## tungsten (110) (clean starting surface, added fluorine coverage 14.2 nm⁻²), recoil ejection of F from the surface, PKA: outermost F with 2 F–W bonds to the surface, direction: outward normal, cell: 0.85 nm², temperature: 0 K
r²SCAN molecular dynamics results
remark: not checked against measurements
estimated asymptotic outward kinetic energy of F for an initial recoil energy of 5.66 eV: 0.25 eV
estimated asymptotic outward kinetic energy of F for an initial recoil energy of 7.731 eV: 2.30 eV

## initially bare Mo(100), then modified (added F: 5.1 per nm²), recoil ejection of F from the surface, kick along the outward normal to the F atom, which has 2 F-Mo bonds to the surface and is outermost, 0.79 nm² cell at 0 K
r²SCAN molecular dynamics results
remark: not checked against measurements; r2SCAN probably overstates the slab's magnetism
estimated asymptotic outward kinetic energy of F for an initial recoil energy of 8.267 eV: 2.46 eV